Task: estimate the DFT (r2SCAN) result for Ir3Sr2O9 (I23, #197).
Answer: DOS at the Fermi level 0.13 per eV per atom

Q: What does DFT (r2SCAN) give for BiSnSc4N (Cmcm, #63)?
A: The DOS at the Fermi level is 0.47 per eV per atom.

Task: estimate the DFT (r2SCAN) result for In7Pt4La3 (C2/m, #12).
Answer: DOS at the Fermi level 0.49 per eV per atom

Q: What does DFT (r2SCAN) give for CuMgBa (P-62m, #189)?
A: The DOS at the Fermi level is 0.74 per eV per atom.